## an N dangling bond (backed by two Si) with added F near the interface of Si3N4 on the polar faces of Al0.25Ga0.75N, 3.3 Å into the amorphous Si3N4 from interface 1, the metal face, (0001), of Al0.25Ga0.75N against Si3N4
HISS results
remark: one site in one model; the defect moves or rebonds away from this site; the site was built around H, so may be tight; a lower structure may be missing; the passivant doesn't stay bonded at the defect; not checked against measurements
passivation reaction energy relative to F₂ molecules, with the Fermi level at Al₀.₂₅Ga₀.₇₅N midgap (negative if exothermic): -1.29 eV
ΔE_r of passivation by HF releasing 1/2 H₂ (ΔE_r < 0 exothermic), E_F = midgap of Al₀.₂₅Ga₀.₇₅N: 1.75 eV